First-principles data

ordered Zn0.5Cd0.5SiAs2 in C2 by HSE06 => energy of mixing from ZnSiAs2 and CdSiAs2 in the I-42d structure 9.991 meV/atom
ordered Zn0.75Cd0.25SiAs2 in C2 by PBE0 (remark: doubtful: it includes the strain energy of another functional's geometry) => energy of mixing from ZnSiAs2 and CdSiAs2 in the I-42d structure 8.486 meV/atom